Relaxed structures from a DFT study of the aqueous oxidation of the Si-Si bond of SiHF-Si on an edge of a ten-atom cage cut from silicon and capped with H, as on a (100) face (a cluster model of silicon) by H2SO5; 3 further explicit waters, its parts already together, multistep oxidation

They can include metastable forms and fragments. Learned potentials proposed many of the starting structures.

The reactants' complex (1 F, 23 H, 8 O, 1 S and 10 Si atoms, singlet), relaxed in B3LYP-D4 in a continuum of water:
43
pbc="F F F"
F 2.521 -2.527 0.619
Si 1.622 -1.337 -0.127
Si 0.073 -2.556 -1.404
Si -1.834 -1.345 -2.031
Si -2.78 -0.315 -0.149
Si -3.494 -2.052 1.264
Si -1.651 -3.348 1.931
Si -0.645 -4.282 0.022
Si -0.128 -1.98 3.088
Si 0.595 -0.242 1.679
Si -1.307 1.004 1.112
O 1.395 0.282 -4.17
O 0.671 1.477 -3.84
S 0.899 1.855 -2.234
O 0.067 3.044 -2.18
O 2.325 2.099 -2.089
O 0.415 0.725 -1.473
O 1.871 3.764 1.618
O 0.364 4.844 -0.079
O 3.505 2.323 0.385
H 2.658 -0.588 -0.869
H 0.742 -3.141 -2.603
H -2.835 -2.336 -2.526
H -1.569 -0.406 -3.15
H -3.964 0.497 -0.557
H -4.168 -1.488 2.468
H -4.481 -2.917 0.558
H -2.115 -4.444 2.832
H -1.636 -5.148 -0.676
H 0.502 -5.143 0.425
H -0.799 -1.419 4.294
H 1.028 -2.796 3.554
H 1.585 0.608 2.404
H -0.982 2.297 0.467
H -2.01 1.32 2.391
H 0.678 -0.381 -4.215
H 0.243 4.246 -0.852
H 2.547 3.121 1.122
H 1.328 3.229 2.223
H 0.767 5.652 -0.434
H 1.236 4.208 0.908
H 3.123 2.143 -0.505
H 3.638 1.455 0.798

The products' complex (1 F, 23 H, 8 O, 1 S and 10 Si atoms, singlet), relaxed in B3LYP-D4 in a continuum of water:
43
pbc="F F F"
F 1.443 2.202 -1.943
Si 0.755 0.825 -1.37
Si -1.529 1.346 -1.33
Si -1.799 3.487 -0.4
Si -1.413 3.459 1.914
Si -2.834 1.89 2.937
Si -2.435 -0.256 2.062
Si -2.956 -0.137 -0.218
Si -0.226 -0.788 2.636
Si 1.349 0.701 1.735
Si 0.82 2.903 2.374
O 1.506 0.585 0.072
O -0.265 -1.585 -0.42
S -0.257 -3.024 -0.631
O -1.252 -3.766 0.116
O 1.134 -3.556 -0.068
O -0.281 -3.375 -2.067
O 1.151 -2.418 -3.936
O 3.448 -2.118 -3.064
O 3.055 -1.772 -0.406
H 1.208 -0.197 -2.325
H -1.905 1.427 -2.774
H -0.88 4.457 -1.057
H -3.196 3.942 -0.648
H -1.686 4.819 2.466
H -4.25 2.289 2.703
H -2.596 1.9 4.408
H -3.359 -1.219 2.731
H -3.063 -1.453 -0.891
H -4.309 0.494 -0.286
H 0.128 -2.211 2.422
H -0.125 -0.53 4.106
H 2.696 0.352 2.264
H 1.044 2.985 3.845
H 1.746 3.862 1.708
H 2.679 -0.893 -0.194
H 3.878 -1.335 -3.444
H 0.788 -1.551 -4.194
H 0.574 -2.768 -3.159
H 3.373 -1.942 -2.09
H 2.152 -2.259 -3.57
H 1.873 -2.882 -0.199
H 3.817 -1.889 0.183

An intermediate (1 F, 23 H, 8 O, 1 S and 10 Si atoms, singlet), relaxed in B3LYP-D4 in a continuum of water:
43
pbc="F F F"
F -1.037 1.903 -0.461
Si 0.68 1.144 -0.423
Si 0.214 0.331 1.746
Si -2.071 -0.182 1.874
Si -2.638 -1.729 0.2
Si -1.385 -3.679 0.585
Si 0.91 -3.193 0.45
Si 1.409 -1.647 2.147
Si 1.37 -2.369 -1.703
Si 0.137 -0.412 -2.106
Si -2.13 -1.001 -1.975
O 2.363 0.484 -0.116
O 3.238 0.774 -1.264
S 4.6 1.463 -0.716
O 5.296 1.733 -1.949
O 4.166 2.716 -0.037
O 5.218 0.54 0.206
O -3.08 2.834 -1.49
O -5.012 1.61 -0.453
O 3.444 2.68 2.287
H 1.19 2.49 -0.779
H 0.562 1.352 2.783
H -2.915 1.04 1.77
H -2.384 -0.814 3.19
H -4.093 -2.053 0.296
H -1.747 -4.718 -0.422
H -1.706 -4.234 1.931
H 1.681 -4.452 0.676
H 2.874 -1.406 2.233
H 0.99 -2.253 3.446
H 0.988 -3.432 -2.679
H 2.833 -2.144 -1.861
H 0.428 0.082 -3.486
H -2.427 -2.13 -2.905
H -3.015 0.128 -2.371
H 2.486 2.857 2.344
H -3.887 2.305 -1.071
H -2.21 2.447 -1.107
H -3.08 2.667 -2.45
H -5.096 0.715 -0.823
H -4.826 1.475 0.492
H 3.765 2.683 1.222
H 3.898 3.397 2.768
